GeP2 (space group No. 205), under 4 GPa by HSE => density of states within about 0.4 eV of the Fermi level 0.157 states/eV per atom